Compound & Space group & Case & Theory & Remark & Result \\
\hline
Al in place of Hf at the 180° domain wall on (100) in polar orthorhombic (Pca21) Hf0.5Zr0.5O2 & - & with the tetragonal pattern reversed and the polar layers in register, cations ordered in planes that alternate along c, charge -1, defect at (0, 0, 0) of the non-polar parent's cell, one defect per 51 Å² of wall & r²SCAN+rVV10 & - & shortest bond of Al (at its best place at the wall) 1.83 Å; Bader charge of Al (at its best place at the wall) 2.59 e; shortest bond of Al (in its preferred domain) 1.89 Å; Bader charge of Al (in its preferred domain) 2.59 e \\
corundum (aluminum oxide) & - & cadmium at the aluminum position, total magnetic moment 1 μB for q = 0 and 0 μB for q = -1 & DD-r²SCAN & such values missed their lab check & emission width at 0 K (electron capture at charge 0) 0.76 eV; emission width at 0 K (hole capture at charge -1) 0.55 eV \\
monoclinic ZrO$_2$(001) ALD starting surface with 7.5 bridging hydroxyls (OH) per nm² & - & reaction O-H* + ZrCp(NMe2)3 → O-Zr(C5H5)(NMe2)2* + HNMe2 (first ligand exchange), periodic surface cell, 1.07 nm² & RPBE//r²SCAN+rVV10 & not checked against measurements & adsorption energy before reaction (negative if bound) 2.13 eV; reaction energy (from the separated reactants to the separated products) 0.56 eV; reaction energy (from the separated reactants to the separated products, at the best site found) 0.26 eV; reaction energy (from the separated reactants to the adsorbed products, before desorption) 1.97 eV \\
monoclinic hafnia & P2$_1$/c & silicon at the hafnium position neighboring the nitrogen interstitial, charge 0, spin 1/2, about C1 symmetry, nucleus: Si with 4 O at 1.68 to 1.85 Å and 1 N at 1.87 Å, part of the defect, 1.87 Å from the atom with the most spin & PBEsol on HSE06 geometries & this charge is never the stable one; the isotropic part lacks core polarization & isotropic ²⁹Si hyperfine coupling a 29.1 MHz; axial ²⁹Si hyperfine coupling b (A∥ = a + 2b) 0.56 MHz \\
otherwise adsorbate-free Si$_{0.25}$Ge$_{0.75}$(001)-2×1 & - & reaction H* + H* → H2(g) (recombinative desorption) at the two atoms of one dimer (Si-H and Si-H), periodic surface cell, 2.51 nm² & rev-vdW-DF2//r²SCAN+rVV10 & not checked against measurements; one random arrangement of the alloy & reaction energy (to the separated products) 1.69 eV; reaction energy (to the adsorbed products, before desorption) 1.63 eV; desorption energy of the gaseous product 0.06 eV \\
the first transition state in the aqueous cleavage of the Si-O bond of SiF3-OGe(OH)3 (a cluster model of SiGe's oxide) by OH⁻ & - & 3 further explicit waters, etchant at 1 mol/L, associative path; at this point: Si-O forms and H transfer & B3LYP-D4/C-PCM & - & Si-O distance (bond to the leaving group) 1.584 Å; magnitude of the imaginary frequency 91 cm-1; Si-O distance (forming bond) 2.552 Å; angle between the forming bond and the bond to the leaving group 82 degrees \\
elementary step N$_2$* → 2N* on Rh(111) in the presence of 7.9 NH* per nm² & - & cell cross-section 1.01 nm^2 & optB88-vdW//rev-vdW-DF2 & the same calculation in rev-vdW-DF2 missed its lab check on clean surfaces' barriers; the layer rearranges into a higher form than its reference, and a lower one may exist & activation barrier from the adsorbed reactant 3.57 eV; reverse activation barrier from the separately adsorbed products 1.72 eV; energy of the transition state relative to the gas-phase reactant 3.33 eV; energy of the transition state less that on the clean surface, both relative to the gas 1.63 eV \\
calcium-doped o-HfO$_2$ (Pbcn), dopant content 3.12% of cation sites, compensating oxygen-vacancy content 1.56% of oxygen sites & - & film constrained in plane to the (001) net of the polar phase, biaxially strained by -2%, own lowest-energy orientation, alloy modeled by one Hf$_{31}$CaO$_{63}$ SQS & r²SCAN+rVV10 & - & mean Bader charge of Ca 1.59 e; mean Bader charge of Hf 2.73 e; mean Bader charge of O -1.37 e \\
the gas-phase dissociative electron attachment e⁻ + SbMe3 → SbMe2⁻ + CH3 & - & - & B2GP-PLYP-D3(BJ)//ωB97X-D3(BJ) & not checked against measurements & thermochemical threshold energy at 0 K 1.64 eV \\
gas-phase reaction Rh(acac)(cod) → Rh(CH3)(cod) + CH3C(O)CHCO & - & acac: acetylacetonate, cod: 1,5-cyclooctadiene & rev-vdW-DF2//PBE0-D3(BJ) & not checked against measurements & reaction enthalpy at 298 K 286.4 kJ/mol \\
amorphous In-Ga-Zn oxide (In:Ga:Zn = 1:1:4) & - & In atom (neighbours O at 2.09, 2.11, 2.18, 2.24 and 2.31 Å; nearest metal Zn at 3.09 Å; 5.22 Å from the defect) at an O vacancy (charge +1; the missing O was bonded to 2 Ga and 2 Zn; nearest metals Ga at 1.8 Å, Ga at 1.9 Å, Zn at 2.5 Å, Zn at 2.7 Å and Zn at 3.3 Å) & r²SCAN & not checked against measurements; a learned potential made the glass; it may ionize in a larger cell; this method's Ga and In couplings were 30 to 70% too small in two measured radicals; the isotropic part lacks core polarization; this form is never the stable one in HSE06 & isotropic ¹¹⁵In hyperfine coupling 186 MHz; principal ¹¹⁵In hyperfine value (smallest in size) 184 MHz; principal ¹¹⁵In hyperfine value (middle in size) 184 MHz; principal ¹¹⁵In hyperfine value (largest in size) 190 MHz \\
a-In–Ga–Zn–O with cation ratio In:Ga:Zn = 2:1:3 & - & O atom (bonded to 1 In, 1 Ga and 2 Zn at 1.84 to 2.38 Å), quenched, defect-free, sample ID 2 & LAK on r²SCAN geometries & such values missed their lab check; a learned potential made the glass & quadrupole coupling C_Q of ¹⁷O 2.00 MHz \\
ScCp2Cl adsorbed on Sc/Si-terminated ScSi(010) (axes c < a < b) & - & - & detailed balance with unit sticking on r²SCAN+rVV10//rev-vdW-DF2 & the same calculation in rev-vdW-DF2 missed its lab check on binding energies & log10 of the desorption rate constant in s⁻¹ (200 °C) -8.5; log10 of the desorption rate constant in s⁻¹ (300 °C) -3.8; log10 of the desorption rate constant in s⁻¹ (400 °C) -0.6 \\
bare amorphous InGaZnO4 & - & C atom (bonded to H and 2 O) of intact adsorbed HCOOH, coverage 0.86 per nm² & r²SCAN ΔSCF on r²SCAN+rVV10 geometries & its lab check passed, but had no case like this; one small patch, and a learned potential made the glass; at best metastable, as a reacted form is lower; less sure, as electrons probably drifted into a level that the hole pulls down & core-level C 1s binding energy (from the vacuum level of the adsorbate-free surface, calibrated to one measured line) 295.03 eV \\
cleavage of the Si–O bond by aqueous F⁻ in the SiF$_3$-OSi(OH)F$_2$ cluster model of SiO$_2$ & - & with 3 extra explicit water molecules and 1 M etchant, via an associative route other than the lowest route identified & ωB97M-V/SMD//B3LYP-D4 & this method missed its lab check; rough, as a constrained structure stands in for a saddle; the vibrations don't confirm a saddle & Gibbs energy barrier at 25 °C (largest rise from the reactants or any minimum reached first) 38.9 kJ/mol \\
dimerized Si(100)-(2×1) surface saturated with one H atom per dimer atom & - & (cyclopentadienyl)trimethoxohafnium adsorbed, simulation cell cross-section 1.18 nm² & ωB97M-V//r²SCAN+rVV10 & not checked against measurements & molecular adsorption energy (negative if bound) -0.67 eV \\